First-principles data

MgRu3 (P-3m1) was studied in DFT (r2SCAN), where its total magnetic moment per atom equals 0.00 μB/atom. CeTe3O8 (Ia-3) was studied in DFT (r2SCAN), where its total magnetic moment per atom equals 0.00 μB/atom. Ba2LaReO6 (I4/m) was studied in DFT (r2SCAN), where its total magnetic moment per atom equals 0.00 μB/atom. Within r²SCAN+rVV10, MgBe4TeSe4 (Cc) is found to have a total magnetic moment per atom of 0.00 μB/atom. PaTa2 (I4/mmm) was studied in DFT (r2SCAN), where its total magnetic moment per atom equals 0.00 μB/atom. Lu6CoV5O22(O2) (Imm2) was studied in r²SCAN+U, where its total magnetic moment per atom equals 0.00 μB/atom. Li2Zr5N6 (R-3m) was studied in DFT (r2SCAN), where its total magnetic moment per atom equals 0.00 μB/atom. Y5Si4 (Pnma) was studied in DFT (r2SCAN) (remark: the magnetic order is undecided), where its total magnetic moment per atom equals 0.26 μB/atom. Within DFT (r2SCAN), Zr3Ni5Pd4 (P-3m1) is found to have a total magnetic moment per atom of 0.00 μB/atom. Within DFT (r2SCAN), Ca3ZnO4 (P63mc) is found to have a total magnetic moment per atom of 0.00 μB/atom. Within r²SCAN+rVV10, Ti13Se12S14 (P-3m1) is found to have a total magnetic moment per atom of 0.00 μB/atom. GeSiS3 (P21/c) was studied in DFT (r2SCAN), where its total magnetic moment per atom equals 0.00 μB/atom. Within DFT (r2SCAN), Mn2FeGa3 (P4/mmm) is found to have a total magnetic moment per atom of 0.00 μB/atom. Within DFT (r2SCAN), K2MgAu9 (Pmna) is found to have a total magnetic moment per atom of 0.00 μB/atom. silver tantalate (AgTaO3) (Pnma) was studied in DFT (PBEsol), where its total magnetic moment per atom equals 0.00 μB/atom. Within r²SCANh, Ba6Mo5O20(BO3) (P-1) (remark: the magnetic order is undecided) is found to have a total magnetic moment per atom of 0.03 μB/atom. Within r²SCAN+rVV10, La5Ge2Te2 (Cmce) is found to have a total magnetic moment per atom of 0.00 μB/atom. Within DFT (r2SCAN), La3CuON2 (P4/mmm) is found to have a total magnetic moment per atom of 0.00 μB/atom. Zr3Ta2BeGa3 (P63/mcm) was studied in DFT (PBEsol), where its total magnetic moment per atom equals 0.00 μB/atom. LiSr2(SO4)2(OH) (P31) was studied in DFT (r2SCAN), where its total magnetic moment per atom equals 0.00 μB/atom. PdSi9 (P-3m1) was studied in DFT (r2SCAN), where its total magnetic moment per atom equals 0.00 μB/atom. GdPaO4 (P4/mmm) was studied in DFT (r2SCAN), where its total magnetic moment per atom equals 0.00 μB/atom. β-diniobium nitride (P-31m) was studied in DFT (r2SCAN), where its total magnetic moment per atom equals 0.00 μB/atom. K7AsS2 (Ibam) was studied in HSE06+D3, where its total magnetic moment per atom equals 0.00 μB/atom.